{"formula": "GaN", "case": "Ga_N, net spin moment: 2 μB for charge 0, 1 μB for charge -1", "xc": "r2SCAN", "remark": "this method missed its lab check", "(0/−1) defect level above the top of the valence band [eV]": 2.07, "(0/−1) defect level below the bottom of the conduction band [eV]": 0.29}
{"formula": "4H-SiC", "sg": "P63mc", "case": "F on C's site next to a vacancy of Si, on the hexagonal site of C and the quasi-cubic site of Si, net spin 1 μB at charge 0 and 0 μB at charge -1", "xc": "r2SCAN", "remark": "this method missed its lab check", "(0/−1) defect level above the top of the valence band [eV]": 1.70, "(0/−1) defect level below the bottom of the conduction band [eV]": 0.91}
{"formula": "intralayer interstitial Se_i in free-standing Janus 2H MoSSe monolayer", "xc": "dielectric-dependent range-separated hybrid r2SCAN", "remark": "the same atoms are lower as another defect; such values missed their lab check", "(+2/+1) defect level above the top of the valence band [eV]": 0.27, "(+2/+1) defect level below the bottom of the conduction band [eV]": 2.33, "position of the +2/+1 defect transition level relative to E_vac [eV]": -6.07, "(+1/0) defect level above the top of the valence band [eV]": 0.81, "(+1/0) defect level below the bottom of the conduction band [eV]": 1.79, "position of the +1/0 defect transition level relative to E_vac [eV]": -5.53}
{"formula": "GaAl7N8", "sg": "Cm", "case": "Ti on Ga's site, an ordered alloy", "xc": "HSE06", "remark": "less sure for a partly filled d or f shell; the host's gap may be too narrow; this method missed its lab check", "(+1/0) defect level above the top of the valence band [eV]": 3.52, "(+1/0) defect level below the bottom of the conduction band [eV]": 1.71, "(0/−1) defect level above the top of the valence band [eV]": 4.91, "(0/−1) defect level below the bottom of the conduction band [eV]": 0.32}
{"formula": "GaAs", "case": "Pd_Ga", "xc": "r2SCAN with HSE06 band edges + a polaron self-interaction correction", "remark": "spin-orbit coupling matters here, and is left out; may be too deep; less sure for a partly filled d or f shell; a lower state may be missing", "(0/−1) defect level above the top of the valence band [eV]": 0.71, "(0/−1) defect level below the bottom of the conduction band [eV]": 0.65}
{"formula": "Se adatom on free-standing monolayer SnSe (puckered)", "xc": "rev-vdW-DF2", "remark": "such values missed their lab check", "(+2/0) defect level above the top of the valence band [eV]": -0.31, "(+2/0) defect level below the bottom of the conduction band [eV]": 1.32, "position of the +2/0 defect transition level relative to E_vac [eV]": -4.84, "(0/−2) defect level above the top of the valence band [eV]": 0.60, "(0/−2) defect level below the bottom of the conduction band [eV]": 0.42, "position of the 0/-2 defect transition level relative to E_vac [eV]": -3.94}
{"formula": "Al7BN8", "sg": "No. 8", "case": "As_Al, chemically ordered alloy, 4b site, 4 N neighbors, mean bond length 1.90 Å", "xc": "G0W0@r2SCAN + r2SCAN relaxation energies", "remark": "the host's gap may be too narrow; not converged with the cell's size; not checked against measurements", "(0/−2) defect level above the top of the valence band [eV]": 4.62}
{"formula": "SnZn2O4", "sg": "No. 91", "case": "Ag_Sn", "xc": "HSE06", "remark": "less sure for a partly filled d or f shell; the host's gap may be too narrow", "(+1/0) defect level above the top of the valence band [eV]": 0.99, "(+1/0) defect level below the bottom of the conduction band [eV]": 2.34, "(0/−1) defect level above the top of the valence band [eV]": 1.62, "(0/−1) defect level below the bottom of the conduction band [eV]": 1.72, "(−1/−2) defect level above the top of the valence band [eV]": 2.68, "(−1/−2) defect level below the bottom of the conduction band [eV]": 0.65}
{"formula": "α-Al2O3", "sg": "R-3c", "case": "interstitial W", "xc": "DD-RSH-CAM", "remark": "a lower state may be missing; spin-orbit coupling matters here, and is left out; less sure for a partly filled d or f shell; an unsure finite-size correction; the host's gap may be too wide; the guest may have taken a host atom's site; this method missed its lab check", "(+6/+5) defect level above the top of the valence band [eV]": 2.04, "(+6/+5) defect level below the bottom of the conduction band [eV]": 7.94}
{"formula": "α-Si3N4", "sg": "No. 159", "case": "O_N, 6c Wyckoff site, 3 Si neighbors, mean distance 1.73 Å", "xc": "r2SCAN with HSE06 band edges", "remark": "the host's gap may be too narrow; this method missed its lab check", "(+1/−1) defect level above the top of the valence band [eV]": 4.22, "(+1/−1) defect level below the bottom of the conduction band [eV]": 1.91}
{"formula": "ZrHfO4", "sg": "No. 65", "case": "As_i", "xc": "r2SCAN with HSE06 band edges", "remark": "a lower state may be missing; the guest may have taken a host atom's site; an unsure finite-size correction; the host's gap may be too narrow", "(+5/+3) defect level above the top of the valence band [eV]": 2.06, "(+5/+3) defect level below the bottom of the conduction band [eV]": 3.24}
{"formula": "2H-WSe2", "case": "Ag_i", "xc": "r2SCAN+rVV10 with HSE06 band edges", "remark": "a lower state may be missing; less sure for a partly filled d or f shell; may be too deep; only probably shallow", "(+1/0) defect level above the top of the valence band [eV]": 1.43, "(+1/0) defect level below the bottom of the conduction band [eV]": 0.07}
{"formula": "ZrO2", "sg": "No. 29", "case": "H_i", "xc": "DD-RSH-CAM", "remark": "a lower state may be missing; this method missed its lab check", "(+1/−1) defect level above the top of the valence band [eV]": 4.65, "(+1/−1) defect level below the bottom of the conduction band [eV]": 1.81}
{"formula": "InP", "case": "Na_In", "xc": "HSE06", "(−1/−2) defect level above the top of the valence band [eV]": 0.54, "(−1/−2) defect level below the bottom of the conduction band [eV]": 0.88}
{"formula": "Pd adatom defect in free-standing monolayer InSe", "xc": "dielectric-dependent range-separated hybrid r2SCAN", "remark": "a charge is only barely stable; such values missed their lab check", "(0/−1) defect level above the top of the valence band [eV]": 3.11, "(0/−1) defect level below the bottom of the conduction band [eV]": 0.07, "position of the 0/-1 defect transition level relative to E_vac [eV]": -3.83}
{"formula": "freestanding 1T-HfS2 monolayer with one C adatom", "xc": "HSE06", "remark": "the same atoms are lower as another defect; such values missed their lab check", "(+2/+1) defect level above the top of the valence band [eV]": 0.46, "(+2/+1) defect level below the bottom of the conduction band [eV]": 1.72, "position of the +2/+1 defect transition level relative to E_vac [eV]": -6.60, "(+1/0) defect level above the top of the valence band [eV]": 0.98, "(+1/0) defect level below the bottom of the conduction band [eV]": 1.20, "position of the +1/0 defect transition level relative to E_vac [eV]": -6.08}